Calculated properties

We ran r²SCAN on MgHfCoRh (space group P4mm) and found that its mean Bader basin volume (Mg) is 5.5 Å³, its mean Bader basin volume (Hf) is 13.2 Å³, its mean Bader basin volume (Co) is 19.8 Å³ and its mean Bader basin volume (Rh) is 23.4 Å³.
We ran r2SCAN+rVV10 on LaZrSe3 (space group C2/m) and found that its nearest neighbours (Zr–Se) is 2.69 Å and its nearest neighbours (La–Se) is 2.93 Å.
When Sb2AsSe2 (space group C2/m) is calculated with HSE, the calculated least direct gap is 0.52 eV, the calculated band gap with spin-orbit coupling is 0.29 eV and the calculated least direct gap with spin-orbit coupling is 0.47 eV.
We ran r²SCAN on TaV4Ru5 (space group P4/mmm) and found that its mean Bader basin volume (Ta) is 15.0 Å³, its mean Bader basin volume (V) is 9.1 Å³ and its mean Bader basin volume (Ru) is 17.5 Å³.
We ran r²SCAN on Ca2ScAu4Ga3 (space group P-4m2) and found that its unscreened plasma energy of free electrons is 4.04 eV, its least unscreened plasma energy over polarisations is 3.08 eV, its lowest plasmon is 11.42 eV, its plasmonic quality −ε1/ε2 at 633 nm is 0.59, its sunlight absorbed by an opaque piece is 35 % and its daylight through a 10 nm film is 30 %.
We ran r²SCAN on WCrCo2 (space group P4/mmm) and found that its mean Bader basin volume (W) is 14.2 Å³, its mean Bader basin volume (Cr) is 9.8 Å³ and its mean Bader basin volume (Co) is 11.7 Å³.
We ran r2SCAN+rVV10 on NaLa4Se5 (space group I4/m) and found that its interband ε2 (3 eV) is 1.0 and its interband ε2 (5 eV) is 8.0.
When Mn3RuS6 (space group R-3) is calculated with r²SCAN, the states at the Fermi level per eV per atom of its element (Mn 3d) is 0.29, the states at the Fermi level per eV per atom of its element (Ru 4d) is 0.60 and the states at the Fermi level per eV per atom of its element (S 3p) is 0.32.
We ran r²SCAN on Pd5AlGe (space group P4/mmm) and found that its interband ε2 (0.5 eV) is 15, its interband ε2 (0.75 eV) is 19, its interband ε2 (1 eV) is 23, its interband ε2 (1.25 eV) is 37, its interband ε2 (1.5 eV) is 28 and its interband ε2 (2 eV) is 29.
When La2Ag3Au2 (space group C2/m) is calculated with r²SCAN, the elastic constant (C11) is 116 GPa, the elastic constant (C12) is 71.2 GPa, the elastic constant (C13) is 53.6 GPa, the elastic constant (C22) is 100 GPa, the elastic constant (C23) is 66.3 GPa and the elastic constant (C33) is 105 GPa.
We ran r²SCAN on TaNb2W3Mo6 (space group Immm) and found that its interband ε2 (0.5 eV) is 42, its interband ε2 (0.75 eV) is 33, its interband ε2 (1 eV) is 34, its interband ε2 (1.25 eV) is 35, its interband ε2 (1.5 eV) is 34 and its interband ε2 (2 eV) is 21.
When Y4Pt3Zn (space group Pmm2) is calculated with r²SCAN, the absorption of a small sphere in water (400 to 700 nm) is 22 μm²/μm³ and the absorption of a small sphere in water (700 to 1350 nm) is 5.7 μm²/μm³.